We ran HSE06+D3(BJ) on Mo2 S8 Zr1 [P-3m1] and found that its formation enthalpy is -0.5 eV atom⁻¹.

We ran PBEsol on VP4 [C2/m] and found that its formation enthalpy is -0.4 eV atom⁻¹.